DFT results

PBEsol gives Y2ZnIn (P4/mmm, no. 123) (uniaxial strain ∥ [001]: +1.2%) a volume per atom of 23.7 Å³ per atom.
PBEsol predicts that Rb2Mg2AsBi (P4mm) has a volume per atom of 31.6 Å³ per atom.